Computed values

1. ordered Hf0.25Zr0.5Ti0.25Se2 (P2/m): r2SCAN+D3(BJ) shortest distance from Zr to its first shell of neighbours 2.661 Å, longest distance from Zr to its first shell of neighbours 2.696 Å